- cadmium tin diphosphide (01$\bar{1}$8) surface (space group R3m): r2SCAN+rVV10 surface energy γ 0.72 J/m²
- CuMgZn2AlSe2S3 (space group C2221), As on Se's site: r2SCAN, against HSE06's band edges energy of the defect's acceptor level (E$_{VBM}$ = 0) 0.58 eV, deepest defect level measured from the nearest band edge 0.58 eV, photon energy at the acceptor emission maximum 1.83 eV, classical carrier capture barrier ΔE$_b$ 2.08 eV
- ordered TaGa$_{0.5}$Al$_{0.5}$ (space group P4mm): r²SCAN ΔE$_f$ -0.04 eV per atom
- Nb$_6$I$_{13}$F (space group Aea2): r2SCANh theoretical energy band gap 1.11 eV
- Fe2Co7Al6 (space group R-3m): r²SCAN total magnetic moment per atom 0.69 μ_B/atom
- La$_2$Ta$_2$O$_7$Cl$_2$ (space group P4$_2$/m): HSE theoretical E$_g$^dir 4.34 eV
- Co$_2$VIn (space group Fm$\bar{3}$m): r²SCAN largest local moment 1.23 Bohr magnetons, saturation magnetization 0.44 T, abs(P(E$_F$)) 87 %, E(lowest non-FM order) − E(FM) 11 meV per magnetic atom
- Sr$_7$Sn$_{10}$As$_{12}$ (space group P$\bar{1}$): r2SCAN+rVV10 rigidity modulus 33 GPa, elastic modulus (E) 80 GPa